crystal  space group  case  method  remark  result  experiment
cubic InAs  F4̄3m, #216  in tension along [100], other stresses relaxed  PBEsol  -  σ_true (tension, ε = 30%) 13.3 GPa; σ_true (tension, ε = 32.5%) 13.0 GPa  -
trigonal Ba₇Al₁₃  P3̄m1, #164  -  r²SCAN  -  lattice parameter along the a axis 6.042 Å; cell length c 17.257 Å  a = 6.06 Å (trigonal, listed as BaAl2, stoichiometry later revised to Ba7Al13)
clean Ge(111)-(2×2) with adatoms  -  reaction SiH2Cl2(g) → SiHCl2* + H* (dissociative adsorption; SiHCl2 goes to the Ge rest atom and H to the Ge adatom) at an adatom and the nearest rest atom (bare Ge and bare Ge), 1.66 nm² cell  rev-vdW-DF2//r²SCAN+rVV10  r2SCAN+rVV10 missed its lab check on barriers  activation barrier relative to the adsorbed state 0.67 eV; apparent barrier referenced to separated reactants 0.30 eV; activation energy for the back reaction 0.42 eV; overall energy barrier (largest rise from any state to a later one) 0.67 eV  -
monoclinic InGaZnO₄  P2/m, #10  aluminum–oxygen defect pair (Al_Zn–Oᵢ), Ga and Zn ordered in rows, charge 0, spin 1/2, about C1 symmetry, nucleus: O with 2 Ga at 1.83 to 1.88 Å and 2 Zn at 2.05 to 2.25 Å, 2.49 Å from the atom with the most spin  DD-PBE0 on HSE06 geometries  this charge is never the stable one  isotropic hyperfine parameter a for ¹⁷O -18.9 MHz; b(¹⁷O) in A∥ = a + 2b -4.44 MHz; CQ(¹⁷O) 4.12 MHz; net spin within the atom's Voronoi cell 0.025 electrons  -
gaseous RuCpCl(CO)⁻  -  anion of: carbonylchloro(cyclopentadienyl)ruthenium  ωB97M-V//ωB97X-D3(BJ)  -  spin degeneracy of the electronic ground state 2  -
non-crystalline HfO₂  -  reaction Hf-O + CH3OH → Hf-OCH3 + H-O of one molecule with one Hf-O bond, at one 2.17 Å bond picked as typical, with the attacked Hf bonded to 7 O, and the leaving O to 4 Hf at angles of 101°, 106° and 130° to the bond, with the molecule beside it, before it reacts  r²SCAN+rVV10  a learned potential made the glass; other bonds change too  Bader charge on the attacked Hf atom 2.65 e; AIM charge on the departing oxygen atom -1.31 e; net atomic charge of the molecule's O from Bader analysis -1.25 e; transferred-H Bader charge 0.65 e  -
amorphous SiO₂ surface bearing 4.1 OH groups per nm²  -  reaction O-H* + (O)2AlCl* → (O)3Al* + HCl (later ligand exchange; following O-H* + AlCl3 → O-AlCl2* + HCl and then O-H* + O-AlCl2* → (O)2AlCl* + HCl; the grafted Al is bonded to two O and one OH of the surface), 1.45 nm² cell  transition-state theory on HSE06-D3(BJ)//r²SCAN+rVV10  r2SCAN+rVV10 missed its lab check on barriers; one patch of a glass that a learned potential made; the products lie above the transition state  log10 of k in 1/s for the activated step at a temperature of 100 °C 0.1; log10 of k in 1/s for the activated step at a temperature of 200 °C 2.9; log10 of k in 1/s for the activated step at a temperature of 300 °C 4.7; log10 of k in 1/s for the activated step at a temperature of 400 °C 5.9  -
IrH(acac)(NH₂) formation from Ir(acac) and NH₃ via gas-phase oxidative addition  -  acac: acetylacetonate  ωB97X-D3(BJ)  -  change in entropy from reactants to products at 298 K and 1 bar -148.5 J/(mol K); ZPE contribution to the enthalpy of reaction 2.1 kJ/mol  -
P-for-Al substitution at the CSL interface of RuAl(110) and TiN(111) (Ti-terminated)  -  one solute atom per 1.64 nm², matched at 13:21 surface cells, rotated by 11.3°, TiN strained by 1.7% and -1.2%  r²SCAN  not checked against measurements; an idealized interface, with no sites tried inside the TiN  segregation energy at the most stable site, relative to a substitutional site in bulk RuAl (negative = favorable segregation) -0.71 eV  -
a-TiO₂ with an OH site density of 4.1 sites/nm²  -  tetrakis(tert-butoxo)hafnium adsorbed, 1.46 nm² cell  transition-state theory on rev-vdW-DF2//r²SCAN+rVV10  not checked against measurements; crowded by its periodic images; one patch of a glass that a learned potential made  Arrhenius desorption activation energy of the intact molecule at 250 °C 1.90 eV; decadic logarithm of the molecular desorption rate constant in s⁻¹ at 150 °C -0.7; decadic logarithm of the molecular desorption rate constant in s⁻¹ at 250 °C 3.7; decadic logarithm of the molecular desorption rate constant in s⁻¹ at 350 °C 6.6; decadic logarithm of the molecular desorption rate constant in s⁻¹ at 450 °C 8.7  -
PH₃ on Si(100)-(2×1) with each dimer atom capped by a single F  -  coverage 0.85 per nm², intact  ωB97M-V//r²SCAN+rVV10  not checked against measurements  adsorption energy, negative when adsorption is favourable -0.37 eV  -
(0001) plane of graphite  -  one impact of a neutral 5 eV Ar atom, incident at 45° from the normal, on a line that passes 1.26 Å from C at the top and 0.43 Å from C at the top, slab at 0 K, depths below the host's highest atom, negative above it  r²SCAN molecular dynamics  one trajectory, not a mean  projectile depth at 1.3 fs -3.37 Å; projectile depth at 15.6 fs -2.88 Å; projectile depth at 28.6 fs -2.46 Å; projectile depth at 44.2 fs -2.10 Å; projectile depth at 62.4 fs -2.03 Å; projectile depth at 80.6 fs -2.22 Å  -
wz-AlN with a cation-site Lu concentration of 41.7%  -  stress-free, one quasi-random Al28Lu20N48 cell  LDA  not checked against measurements  unit-cell edge length a 3.345 Å; cell length c 5.071 Å  -
the gas-phase dissociative ionization e⁻ + GeH3(NEtMe) → GeH3⁺ + NEtMe + 2 e⁻  -  -  ωB97M-V//ωB97X-D3(BJ)  not checked against measurements  thermodynamic energy threshold E_thr at 0 K 10.84 eV  -
a-Al₂O₃ with an OH site density of 7.2 sites/nm²  -  reaction O-H* + AlMe3 → O-AlMe2* + CH4 (AlMe3 = trimethylaluminium), 1.11 nm² cell, gas at 10 Pa  transition-state theory on rev-vdW-DF2//r²SCAN+rVV10  not checked against measurements; one patch of a glass that a learned potential made; the slab has a lower form  Arrhenius-form activation energy for release of the gaseous product from the surface at 250 °C 0.08 eV; log10 of the first-order rate constant for desorption of the gaseous product in s⁻¹ at 250 °C 12.3  -
gaseous SiMeEt⁻  -  doublet, anion of: ethyl(methyl)silicon  ωB97X-D3(BJ)  -  Hirshfeld atomic charge of Si -0.37 e; Hirshfeld charge on the CH₃ ligand -0.30 e; q_Hirshfeld(Et) -0.34 e; unpaired spin population on silicon from Hirshfeld analysis 0.80; Hirshfeld-partitioned spin population of the methyl fragment 0.09; Hirshfeld spin population on the ethyl ligand 0.11  -
one Ta atom on free-standing monolayer 1T-PtSe2 with one Se vacancy in the upper face  -  -  r²SCAN+rVV10  this method missed its lab check; a lower state that displaces an atom of the sheet isn't counted; a site away from the opening is lower  binding strength at the deepest site, measured from the isolated atom (positive if bound) 7.87 eV; energy at the most stable site relative to bulk Ta 0.43 eV  -
cleavage of hydrogen from surface-bound HN(CH₃)₂, with N(CH₃)₂ and H both staying adsorbed, on θ-CuAl₂(001) terminated by aluminum  -  -  RPBE//rev-vdW-DF2  -  transition-state energy relative to the adsorbed reactant 1.00 eV; transition-state energy relative to the gas-phase reactant 0.44 eV  -
free pair of neutral vanadium and copper atoms  -  lowest electronic state found, relative to the separate atoms  scalar-relativistic ωB97M-V  not checked against measurements  interaction potential at an internuclear distance of 0.2 Å 12067.1 eV; interaction potential at an internuclear distance of 0.25 Å 7316.3 eV; interaction potential at an internuclear distance of 0.3 Å 4712.0 eV; interaction potential at an internuclear distance of 0.35 Å 3206.1 eV; interaction potential at an internuclear distance of 0.4 Å 2282.1 eV; interaction potential at an internuclear distance of 0.45 Å 1616.7 eV  -
sinoite (Si₂N₂O)  -  boron–vacancy defect pair (B_Si–Va_O), charge 0, spin 1/2, about C1 symmetry, nucleus: Si with 3 N at 1.73 to 1.74 Å, with the most spin  HSE06  the isotropic part lacks core polarization  ²⁹Si HFC Axx (principal value of smallest magnitude) -809 MHz; intermediate-magnitude principal value of the ²⁹Si hyperfine tensor -810 MHz; largest-magnitude principal component of A(²⁹Si) -984 MHz  -
2H-MoS2  P63/mmc  Br on S's site  r²SCAN+rVV10 with HSE06 band edges  this method missed its lab check on levels  ZPL (h⁺ capture at q = 0) 1.01 eV; relaxation energy E_rel (hole capture, initial charge 0) 0.12 eV; average vibrational quantum for hole capture by a center of charge 0 27 meV; Huang–Rhys factor S (lower bound, hole capture, q = 0) 4.5; classical hole capture barrier (q = 0) 1.63 eV; emission bandwidth at 300 K for hole capture by a center of charge 0 0.19 eV  -
CH₃CHCH(ads) → CH₂CHCH(ads) + H(ads) on RhAl(110) with mixed Al/Rh termination  -  -  r²SCAN+rVV10//rev-vdW-DF2  the same calculation in rev-vdW-DF2 missed its lab check  transition-state energy relative to the adsorbed reactant 1.03 eV  -
monoclinic polymorph of Hf₀.₅Zr₀.₅O₂ (space group P21/c)  -  clamped to the polar phase's (001) plane at +3% biaxial strain, in its own lowest orientation, one quasi-random Hf16Zr16O64 cell  r²SCAN+rVV10  -  monoclinic angle 99.6 deg; volume/cation 35.25 Å^3; σ∥ (mean in-plane stress, tensile positive) 3.9 GPa  -
the reaction Zn(C2H5)Cl* → Zn(C2H5)* + Cl* on Rh(111)  -  -  harmonic transition-state theory on optB88-vdW//rev-vdW-DF2  the same calculation in rev-vdW-DF2 missed its lab check on barriers; no saddle, as the path falls straight to the products; a reactant or product has no intact minimum  log10 of the site-normalized backward rate constant in s⁻¹ at unit coverages, 300 °C 10.0  -